PBEsol on HSE06 geometries run on BN [F-43m], Si on B's site next to a vacancy of B, charge 0, spin 1, about Cs symmetry, nucleus: B with 4 N at 1.53 to 1.58 Å, 1.53 Å from the atom with the most spin, mean of 2 alike finished: isotropic hyperfine parameter a for ¹¹B = -6.97 MHz, dipolar hyperfine coupling T of ¹¹B (A∥ = a_iso + 2T) = 1.34 MHz, boron-11 quadrupole coupling constant (QCC) = 0.36 MHz, local spin population from Voronoi analysis = 0.000 electrons